First-principles data

orthorhombic Ti5NbO10 [Amm2, orthorhombic]; DFT (PBEsol); formation energy -2.90 eV per atom